| Formula | Space group | Functional | Result |
|---|---|---|---|
| Ti8PdSi2Sb4 | I-42m, tetragonal | DFT (r2SCAN) | size of the Sb NMR quadrupolar coupling CQ 84.3 MHz; highest Sb NQR frequency 22.7 MHz |
| Rb2MnPdBr6 | Fm-3m | hybrid DFT (HSE06) | computed minimum direct band gap 1.43 eV |
| Ta6GaSb | Pm-3, cubic | DFT (r2SCAN) | unscreened free-carrier plasma energy ħω_p 3.91 eV; energy of the lowest-lying plasmon 20.03 eV; solar absorptance at zero transmittance 43 %; VLT (10 nm film) 18 %; interband ε2 averaged over 800–2500 nm 32 |
| MgAu5Al | P4/mmm, tetragonal | DFT (r2SCAN) | unscreened free-carrier plasma energy ħω_p 7.59 eV; lowest principal unscreened plasma frequency 7.47 eV; plasmonic quality factor −ε1/ε2 at 633 nm 1.9; solar absorptance at zero transmittance 19 %; VLT (10 nm film) 32 %; width of the energy range where the principal components of Re ε differ in sign 0.00 eV |
| Y3AuAl3Sn2 | P-62m, hexagonal | DFT (r2SCAN) | nearest-neighbour bond length d(Au–Al) 2.73 Å; nearest-neighbour bond length d(Al–Sn) 2.92 Å; nearest-neighbour bond length d(Y–Au) 2.93 Å |
| Cs2Y2NpSe6 | C2/m | r2SCAN+rVV10 | computed minimum direct band gap 1.48 eV; computed energy gap including spin-orbit interaction 1.29 eV |
| LiZr2(AsO4)3 | R-3c, rhombohedral | DFT (r2SCAN) | r2SCAN gap without SOC 4.63 eV |
| Pb3P4O13 | P-1, triclinic | DFT (r2SCAN) | average volume of lead atoms by Bader partitioning 21.5 Å3; average volume of phosphorus atoms by Bader partitioning 2.8 Å3; average volume of oxygen atoms by Bader partitioning 15.5 Å3 |
| Hf2GaAl | Amm2 | DFT (r2SCAN) | plasma frequency ωp 5.12 eV; square root of the mean-square Fermi velocity 6.07 ×10⁵ m/s; figure of merit ρ0λ 11.7 ×10⁻¹⁶ Ω m²; lowest plasma frequency ωp 3.83 eV; max. plasma freq. 6.77 eV; ρλ product along the best axis 6.69 ×10⁻¹⁶ Ω m² |
| PbPtTeO6 | P-31c, trigonal | DFT (r2SCAN) | energy separation between the two highest valence bands 0.03 eV |
| BaInAs | P3m1, trigonal | r2SCAN+rVV10 | nearest-neighbour bond length d(In–As) 2.84 Å; nearest-neighbour bond length d(Ba–As) 3.25 Å |
| AgZn2AlO4 | I-42m, tetragonal | DFT (r2SCAN) | principal component of the electric field gradient at the aluminum site -1.45 ×10²¹ V/m²; η of the EFG at Al 0.00; size of the Al NMR quadrupolar coupling CQ 5.15 MHz; highest Al NQR frequency 1.55 MHz; principal component of the electric field gradient at the oxygen site 3.29 ×10²¹ V/m²; η of the EFG at O 0.82 |
| Sr5CaAg6 | Immm | DFT (r2SCAN) | average volume of strontium atoms by Bader partitioning 21.3 Å3; average volume of calcium atoms by Bader partitioning 15.9 Å3; average volume of silver atoms by Bader partitioning 37.3 Å3 |
| Na3Yb2CrO6 | C2/m | r2SCAN+U | mean Bader effective charge QB of Na 0.86 e; mean Bader effective charge QB of Yb 2.05 e; mean Bader effective charge QB of Cr 1.81 e; mean Bader effective charge QB of O -1.42 e |
| TlZrF5 | P21/c | DFT (r2SCAN) | effective mass of holes at 8° to the c-axis 1.6 m_e; valence-band hole effective mass at an angle of 8° to the reciprocal axis a* 2.2 m_e; hole effective mass along [010] 2.9 m_e |
| Cs2CuF8 | C2/m | r2SCAN shifted to the HSE06 gap | computed absorption threshold measured from the band-gap energy 0.06 eV; direct optical absorption onset E_onset at 10 μm⁻¹ 3.95 eV; α_dir(589 nm) 0.29 per μm; ideal solar conversion efficiency of a 0.5 micron thick PV cell without phonon-assisted absorption 8.3 % |
| HoRuB4 | Pbam, orthorhombic | DFT (r2SCAN) | worst-axis resistivity scaling figure of merit ρ0 × λ 34.6 ×10⁻¹⁶ Ω m² |
| Ca4Cu3Ag | Pmm2 | DFT (r2SCAN) | optical reflectivity R at 450 nm 58 %; optical reflectivity R at 550 nm 71 %; optical reflectivity R at 633 nm 64 %; optical reflectivity R at 650 nm 64 % |
| Y8Bi3SbTe4 | R-3m, rhombohedral | r2SCAN+rVV10 | interband ε2 at 0.5 eV 2.5; interband ε2 at 0.75 eV 1.0; interband ε2 at 1 eV 0.59; interband ε2 at 1.25 eV 1.0; interband ε2 at 1.5 eV 2.7; interband ε2 at 2 eV 5.6 |
| La2Pt2GeAs | P-6m2, hexagonal | DFT (r2SCAN) | interband ε2 at 0.5 eV 33; interband ε2 at 0.75 eV 36; interband ε2 at 1 eV 26; interband ε2 at 1.25 eV 28; interband ε2 at 1.5 eV 17; interband ε2 at 2 eV 12 |
| AgPdF5 | Immm, orthorhombic | DFT (r2SCAN) | magnetization 0.035 T; spin polarization at the Fermi level -50 % |
| RbLaCdSe3 | Cmcm, orthorhombic | r2SCAN+rVV10 | per-atom electron population of the occupied Rb(4p) states 6.0; VBM-referenced center of mass of the occupied Rb 4p partial DOS -10.21 eV; per-atom electron population of the occupied La(5d) states 1.8; per-atom electron population of the occupied La(4f) states 0.2; VBM-referenced center of mass of the occupied La 4f partial DOS -0.69 eV; per-atom electron population of the occupied Cd(4d) states 10 |
| SrNi3Au2 | P6/mmm, hexagonal | DFT (r2SCAN) | formation energy per atom -0.19 eV/atom |
| ZrPtZn11 | C2/m | DFT (r2SCAN) | Zn–Zn nearest-neighbor distance 2.52 Å; nearest-neighbour bond length d(Pt–Zn) 2.54 Å; nearest-neighbour bond length d(Zr–Zn) 3.05 Å |